Calculated properties

| Crystal | Case | Theory | Remark | ¹¹B Fermi contact term A_iso [MHz] | ¹¹B anisotropic hyperfine constant b (A∥ = a + 2b) [MHz] |
|---|---|---|---|---|---|
| h-BN | N_B–V_B complex, at the measured lattice, charge +1, spin 1, about C2v symmetry, nucleus: B with 3 N at 1.43 to 1.46 Å, 2.37 Å from the atom with the most spin, mean of 2 alike | r2SCAN on HSE06 geometries | in a test radical the isotropic part was over 25% off the all-electron value | 0.17 | 1.16 |